Calculated properties

Within r2SCAN, In5P2As2Sb (space group #8) (+1.6% uniaxial strain along [100], other dimensions held) is found to have an E_strain of 2.437 meV/atom and a tension-positive uniaxial stress of 1.681 GPa.

Si2CN4 (space group #41) (+2.25% shear strain between [001] and [100]) was studied in GFN1-xTB (tight binding), where its E_strain equals 1.244 meV/atom and its shearing stress (τ) equals 1.237 GPa.

Within PET-OMat-S+D3(BJ) (machine-learned potential), ordered Mg0.8Zn0.2O (space group #139) (+2.4% biaxial strain in the (001) plane, other dimensions held) is found to have an E_strain of 12.25 meV/atom and a mean in-plane stress (negative in compression) of 8.012 GPa.

Na3TeF (space group Pm-3m) (-2.4% biaxial strain in the (001) plane, other dimensions held) was studied in MACE-MPA-0 (machine-learned potential), where its E_strain equals 7.494 meV/atom and its mean in-plane stress (negative in compression) equals -2.383 GPa.

Be4SO3 (space group #38) (+2% biaxial strain in the (001) plane) was studied in PBEsol, where its E_strain equals 6.924 meV/atom and its mean in-plane stress (negative in compression) equals 6.111 GPa.

Within HSE06, the Ir-In compound IrIn6 (space group #123) (-3% biaxial strain in the (110) plane) (remark: doubtful) is found to have an E_strain of 13.63 meV/atom.

wurtzite BeTe (space group #186) (-0.75% biaxial strain in the (11-20) plane) was studied in PBEsol, where its E_strain equals 1.274 meV/atom and its mean in-plane stress (negative in compression) equals -1.050 GPa.

wurtzite GaN (space group P63mc) (+2.4% uniaxial strain along [11-20]) was studied in PBEsol, where its E_strain equals 5.563 meV/atom and its tension-positive uniaxial stress equals 6.554 GPa.

the Ti-Ni compound TiNi2 (space group #63) (+2% uniaxial strain along [010]) was studied in SevenNet-0 (machine-learned potential), where its E_strain equals 2.375 meV/atom and its tension-positive uniaxial stress equals 3.059 GPa.

ordered chalcopyrite ZnSnP2 (+1.6% uniaxial strain along [001], other dimensions held) was studied in PET-OMat-S (machine-learned potential), where its E_strain equals 1.901 meV/atom and its tension-positive uniaxial stress equals 1.597 GPa.

Within PET-OMat-S (machine-learned potential), CoIr3Sb4Te4 (space group R3) (-2.4% biaxial strain in the (0001) plane) is found to have an E_strain of 19.55 meV/atom and a mean in-plane stress (negative in compression) of -6.008 GPa.

Li2TlPO4 (space group #121) (-1.5% uniaxial strain along [100]) was studied in LAK, where its E_strain equals 0.029 meV/atom and its tension-positive uniaxial stress equals -0.252 GPa.

the Zr-Fe-Rh-Ga compound ZrFeRhGa (space group #216) (+0.75% biaxial strain in the (001) plane) was studied in MS-PBEl, where its E_strain equals 1.665 meV/atom and its mean in-plane stress (negative in compression) equals 2.550 GPa.

rubidium yttrium indium sulfide (RbY2InS4) (space group #187) (-2% biaxial strain in the (11-20) plane) was studied in CHGNet 0.3.0 (machine-learned potential), where its E_strain equals 3.149 meV/atom and its mean in-plane stress (negative in compression) equals -0.912 GPa.

Within PBEsol, magnesium tin oxide (MgSnO3) (space group #11) (-0.8% uniaxial strain along [010]) is found to have an E_strain of 0.548 meV/atom and a tension-positive uniaxial stress of -1.673 GPa.

Within r2SCAN, In4N3As (space group #156) (-3.6% uniaxial strain along [0001], other dimensions held) is found to have an E_strain of 13.73 meV/atom and a tension-positive uniaxial stress of -6.861 GPa.

Within PET-OMat-S (machine-learned potential), lithium copper scandium selenide (LiCuSc2Se4) (space group #121) (+3.6% shear strain between [100] and [001]) is found to have an E_strain of 1.264 meV/atom and a shearing stress (τ) of 0.449 GPa.

Bi2O2Se (space group #139) (+3% shear strain between [001] and [110]) was studied in r2SCAN, where its E_strain equals 0.505 meV/atom and its shearing stress (τ) equals 0.329 GPa.

Within r2SCAN, pyrite-type PtN2 (+1.5% uniaxial strain along [001]) is found to have an E_strain of 4.638 meV/atom and a tension-positive uniaxial stress of 10.38 GPa.

Within bond-order (force field), zinc-blende CdSe (space group F-43m) (+2% biaxial strain in the (110) plane, other dimensions held) is found to have an E_strain of 8.037 meV/atom and a mean in-plane stress (negative in compression) of 2.237 GPa.

Within PET-OMat-S (machine-learned potential), Cs2SeCl4Br2 (space group #139) (+3% biaxial strain in the (001) plane) is found to have an E_strain of 2.731 meV/atom and a mean in-plane stress (negative in compression) of 0.382 GPa.

In2Al2NP3 (space group #25) (+3% uniaxial strain along [010]) was studied in PBEsol, where its E_strain equals 6.486 meV/atom and its tension-positive uniaxial stress equals 3.494 GPa.

Within r2SCAN+D4, Cu2GaBTe4 (space group I-4) (+1% uniaxial strain along [100], other dimensions held) is found to have an E_strain of 0.717 meV/atom and a tension-positive uniaxial stress of 0.954 GPa.

Within PET-OMAD-S (machine-learned potential), α-Sn (+6.75% shear strain between [110] and [001]) is found to have an E_strain of 11.10 meV/atom and a shearing stress (τ) of 1.455 GPa.

rubidium gold silicide (RbAu3Si) (space group #160) (+1.5% biaxial strain in the (11-20) plane, other dimensions held) was studied in PET-OMat-S (machine-learned potential), where its E_strain equals 4.020 meV/atom and its mean in-plane stress (negative in compression) equals 1.730 GPa.

Within r2SCAN+D3(BJ), aluminum sulfide (Al2S3) (space group #12) (-2% biaxial strain in the (001) plane) is found to have an E_strain of 7.525 meV/atom and a mean in-plane stress (negative in compression) of -2.788 GPa.

Within r2SCAN, strontium tantalum oxide (Sr2Ta2O7) (space group #63) (+2.25% shear strain between [100] and [001]) is found to have an E_strain of 2.352 meV/atom and a shearing stress (τ) of 2.390 GPa.

the Rh-Pd-Zn-Al compound RhPdZnAl (space group #99) (+1.5% uniaxial strain along [110]) was studied in PET-MAD-S 1.6 (machine-learned potential), where its E_strain equals 1.849 meV/atom and its tension-positive uniaxial stress equals 2.994 GPa.

Within MACE-MPA-0+D3(BJ) (machine-learned potential), Ba2SrCaO4 (space group P2/m) (+1.8% shear strain between [100] and [010]) is found to have an E_strain of 0.856 meV/atom and a shearing stress (τ) of 0.836 GPa.

coloradoite (HgTe) (-1.5% uniaxial strain along [110]) was studied in PBEsol, where its E_strain equals 0.871 meV/atom and its tension-positive uniaxial stress equals -0.563 GPa.

YAlF6 (space group Fm-3m) (+3% biaxial strain in the (001) plane, other dimensions held) was studied in LDA, where its E_strain equals 22.67 meV/atom and its mean in-plane stress (negative in compression) equals 7.406 GPa.

columbite TiO2 (+2.4% uniaxial strain along [010], other dimensions held) was studied in PBEsol, where its E_strain equals 5.348 meV/atom and its tension-positive uniaxial stress equals 6.804 GPa.